DFT results

CoSi₂(111) (Si/Co/Si trilayer termination) + 16.4 O/nm² (adsorbed on the bare surface), reaction O(g) → O(surface), 1.10 nm² slab cell by rev-vdW-DF2//r2SCAN+rVV10 (remark: not checked against measurements; a rebuilt layer, which a real surface needn't reach; the slab may be too thin) -> avg. reaction energy, zero to current coverage -7.08 eV
Si(111)–OH (one OH per topmost Si) after F substitution at 7.8 sites per nm², reaction OH(surface) + HF(g) → F(surface) + H2O(g), 1.15 nm² slab cell by rev-vdW-DF2//r2SCAN+rVV10 (remark: r2SCAN+rVV10 missed its lab check on metals) -> avg. reaction energy, zero to current coverage -0.27 eV, mean reaction energy between 5.2 nm⁻² and this coverage -0.24 eV
Ge(111), with one H on each top Ge atom, after adsorbing 1.6 O per nm², reaction H2O(g) → O(surface) + H2(g), 1.25 nm² cell by r2SCAN+rVV10 (remark: this method missed its lab check on metals) -> avg. reaction energy, zero to current coverage -0.07 eV
initially bare InP(110), after adsorbing 4.1 Br per nm², reaction 1/2 Br2(g) → Br(surface), 1.47 nm² cell by (RPA+rSE)@PBEsol//r2SCAN+rVV10 (remark: r2SCAN+rVV10 missed its lab check on metals; a rebuilt layer, which a real surface needn't reach) -> avg. reaction energy, zero to current coverage -1.74 eV
gold (111) surface, bare before adsorption, with 6.9 × 10¹⁴ Cl atoms/cm² adsorbed, reaction HCl(g) → Cl(surface) + 1/2 H2(g), 0.87 nm² slab cell by r2SCAN+rVV10 (remark: this method missed its lab check; a rebuilt layer, which a real surface needn't reach) -> avg. reaction energy, zero to current coverage -0.24 eV
rearranged form of hydroxylated tetragonal SrTiO3(001), SrO-ended, with OH that bridge two Sr and lattice OH, after replacing 5.0 OH per nm² by F, reaction OH(surface) + HF(g) → F(surface) + H2O(g), 1.21 nm² cell by RPBE//r2SCAN+rVV10 (remark: not checked against measurements) -> avg. reaction energy, zero to current coverage -0.76 eV, mean reaction energy between 3.3 nm⁻² and this coverage -0.67 eV
GaN(0001) (0.75 ML NH₂ and 0.25 ML NH₃ filling the Ga top sites) + 5.7 HCl adsorbed per nm², reaction HCl(g) → HCl(surface, split or whole), 1.05 nm² slab cell by r2SCAN+rVV10 (remark: not checked against measurements; a rebuilt layer, which a real surface needn't reach; the polar slab has an unscreened field) -> avg. reaction energy, zero to current coverage -1.61 eV, mean reaction energy between 3.8 nm⁻² and this coverage -1.78 eV
α-quartz SiO2(10-10) with 7.6 vicinal silanols per nm², after replacing 2.3 OH per nm² by F, reaction OH(surface) + 1/2 F2(g) → F(surface) + 1/2 O2(g) + 1/2 H2(g), 1.31 nm² cell by RPBE//r2SCAN+rVV10 (remark: not checked against measurements) -> avg. reaction energy, zero to current coverage -0.59 eV
initially unpassivated GaAs(110) with fluorine adsorbed to an areal density of 3.0 atoms/nm², reaction F(g) → F(surface), 1.35 nm² slab cell by rev-vdW-DF2//r2SCAN+rVV10 (remark: r2SCAN+rVV10 missed its lab check on metals; a rebuilt layer, which a real surface needn't reach) -> avg. reaction energy, zero to current coverage -4.62 eV
rearranged configuration of clean monoclinic ZrO₂(001) after Cl-for-O substitution (5.6 O nm⁻², 2 Cl per O), reaction O(surface) + 2 HCl(g) → 2 Cl(surface) + H2O(g), 1.07 nm² slab cell by r2SCAN+rVV10 (remark: not checked against measurements; a rebuilt layer, which a real surface needn't reach) -> avg. reaction energy, zero to current coverage -1.43 eV, mean reaction energy between 2.8 nm⁻² and this coverage -0.88 eV
initially bare Si0.5Ge0.5(100), with buckled dimers (p(2×2)), after adsorbing 9.8 H per nm², reaction H(g) → H(surface), 1.23 nm² cell by HSE06//r2SCAN+rVV10 (remark: r2SCAN+rVV10 missed its lab check on metals; a rebuilt layer, which a real surface needn't reach; one random arrangement of the alloy) -> avg. reaction energy, zero to current coverage -2.84 eV
initially bare Ru(10-10), after adsorbing 6.5 F per nm², reaction HF(g) → F(surface) + 1/2 H2(g), 0.92 nm² cell by r2SCAN+rVV10 (remark: this method missed its lab check; its electronic state is in doubt; r2SCAN+rVV10's magnetism here may be an artefact) -> avg. reaction energy, zero to current coverage -0.66 eV
tungsten (110) surface, bare before adsorption, with 3.5 × 10¹⁴ N atoms/cm² adsorbed, reaction N(g) → N(surface), 0.85 nm² slab cell by RPBE//r2SCAN+rVV10 (remark: r2SCAN+rVV10 missed its lab check) -> avg. reaction energy, zero to current coverage -6.71 eV
initially bare Ir(111), after adsorbing 15.7 O per nm², reaction H2O(g) → O(surface) + H2(g), 0.76 nm² cell by r2SCAN+rVV10 (remark: this method missed its lab check; a rebuilt layer, which a real surface needn't reach) -> avg. reaction energy, zero to current coverage 1.21 eV
β-Si3N4(10-10) with 4.5 NH2 and 4.5 NH per nm², after replacing 0.8 NH2 per nm² by Cl, reaction NH2(surface) + HCl(g) → Cl(surface) + NH3(g), 1.32 nm² cell by HSE06//r2SCAN+rVV10 (remark: not checked against measurements) -> avg. reaction energy, zero to current coverage -0.36 eV
originally bare a-Al₂O₃ slab with 2.7 S atoms/nm² substituted on O sites, reaction O(surface) + 1/2 S2(g) → S(surface) + 1/2 O2(g), 1.11 nm² slab cell by HSE06//r2SCAN+rVV10 (remark: not checked against measurements; a rebuilt layer, which a real surface needn't reach; one patch of a glass that a learned potential made) -> avg. reaction energy, zero to current coverage 1.92 eV
(112̄0) face of 4H-SiC, initially bare, after uptake of 7.5 I per square nanometre, reaction HI(g) → I(surface) + 1/2 H2(g), 1.07 nm² slab cell by HSE06//r2SCAN+rVV10 (remark: r2SCAN+rVV10 missed its lab check on metals) -> avg. reaction energy, zero to current coverage -0.77 eV
rutile-type SnO₂(110) slab with 4.7 HF per nm² adsorbed on its originally bare surface, reaction HF(g) → HF(surface, split or whole), 1.29 nm² slab cell by HSE06//r2SCAN+rVV10 (remark: not checked against measurements; sensitive to the slab's thickness) -> avg. reaction energy, zero to current coverage -1.79 eV, mean reaction energy between 3.1 nm⁻² and this coverage -1.58 eV
niobium (110) surface, bare before adsorption, with 3.3 × 10¹⁴ F atoms/cm² adsorbed, reaction F(g) → F(surface), 0.92 nm² slab cell by rev-vdW-DF2//r2SCAN+rVV10 (remark: r2SCAN+rVV10 missed its lab check) -> avg. reaction energy, zero to current coverage -5.95 eV
rhodium (100) surface, bare before adsorption, with 10.5 × 10¹⁴ H atoms/cm² adsorbed, reaction H(g) → H(surface), 1.15 nm² slab cell by r2SCAN+rVV10 (remark: this method missed its lab check; its electronic state is in doubt; r2SCAN+rVV10's magnetism here may be an artefact) -> avg. reaction energy, zero to current coverage -2.96 eV
hydroxylated (111) face of MgO with fluorine in place of 6.6 of the original 13.1 bridge-bonded OH groups per square nanometer, reaction OH(surface) + HF(g) → F(surface) + H2O(g), 0.92 nm² slab cell by (RPA+rSE)@PBEsol//r2SCAN+rVV10 (remark: not checked against measurements) -> avg. reaction energy, zero to current coverage -0.84 eV
O-covered (11.5 per nm²) rearranged C54-TiSi₂(001), starting from the bare surface, reaction H2O(g) → O(surface) + H2(g), 1.57 nm² slab cell by rev-vdW-DF2//r2SCAN+rVV10 (remark: not checked against measurements; a rebuilt layer, which a real surface needn't reach; r2SCAN+rVV10's magnetism here may be an artefact) -> avg. reaction energy, zero to current coverage -1.62 eV
silver (100) surface, bare before adsorption, with 12.0 × 10¹⁴ F atoms/cm² adsorbed, reaction F(g) → F(surface), 1.33 nm² slab cell by rev-vdW-DF2//r2SCAN+rVV10 (remark: r2SCAN+rVV10 missed its lab check; a rebuilt layer, which a real surface needn't reach) -> avg. reaction energy, zero to current coverage -3.52 eV
initially unpassivated ZrN(100) with chlorine adsorbed to an areal density of 14.3 atoms/nm², reaction Cl(g) → Cl(surface), 0.84 nm² slab cell by rev-vdW-DF2//r2SCAN+rVV10 (remark: not checked against measurements; a rebuilt layer, which a real surface needn't reach; its electronic state is in doubt; the slab may be too thin; this coverage is unstable against its neighbours, or a lower structure was missed) -> avg. reaction energy, zero to current coverage -3.56 eV